Computed values

1. As2 Cu1 Tm1 Zn1 (space group P3m1, trigonal): r2SCAN meta-GGA D_calc 7.84 g/cc, ΔE vs. competing phases 13 meV per atom
2. KMoO2 (space group R-3m): r²SCAN+U B0 108 GPa
3. Bi2 Cd1 In1 Rb1 (space group P21/m, monoclinic), (111) face: r²SCAN+rVV10 surface energy γ 0.40 J/m2
4. B8 H6 O15 (space group Pc, monoclinic): r²SCAN+rVV10 B0 102 GPa